{"compound": "bond scission in SiCl2SiCl3* to give SiCl3* and SiCl2* on NiSi(010) with a mixed Ni–Si termination (axis convention b < a < c)", "method": "rev-vdW-DF2", "remark": "the saddle has no imaginary mode on a rigid slab", "r‡(Si–Si), breaking bond [angstrom]": 2.79, "net charge on the adsorbate at the saddle point (Bader partitioning) [e]": -0.86, "ZPE correction to the forward barrier [eV]": -0.02}
{"compound": "Si3H8(a) → SiH3SiH2(a) + SiH3(a) on Si-terminated Mo3Si(110) with 3.7 adsorbed N(CH3)2 per nm²", "system": "surface cell area 1.35 nm²", "method": "rev-vdW-DF2", "remark": "the layer rearranges into a higher form than its reference, and a lower one may exist; the search may have missed a lower arrangement of the layer", "r‡(Si–Si), breaking bond [angstrom]": 3.40, "magnitude of the imaginary frequency at the transition state in the rigid-slab approximation [cm⁻¹]": 33, "net charge on the adsorbate at the saddle point (Bader partitioning) [e]": -0.52, "ZPE correction to the forward barrier [eV]": 0.00}
{"compound": "the reaction Si2H6* → 2 SiH3* on Ni-terminated δ-Ni2Si(100) (axes b < a < c) precovered with 2.9 PF3 per nm²", "system": "1.05 nm² cell", "method": "rev-vdW-DF2", "remark": "the barrier may be too high, as the path starts above the reactants' lowest state; the saddle has no imaginary mode on a rigid slab; the layer rearranges into a higher form than its reference, and a lower one may exist; the barrier may be too low, as DFT didn't follow the whole path; an earlier saddle may be higher", "r‡(Si–Si), breaking bond [angstrom]": 3.28, "net charge on the adsorbate at the saddle point (Bader partitioning) [e]": 0.25, "ZPE correction to the forward barrier [eV]": 0.02}